{"compound": "Pb3TeO4I2", "space_group": "Amm2, No. 38", "method": "PBEsol", "formation energy [eV/atom]": -1.12}
{"compound": "BiAgF4", "space_group": "P4/mmm, No. 123", "method": "RPA@r2SCAN", "formation energy [eV/atom]": -2.00}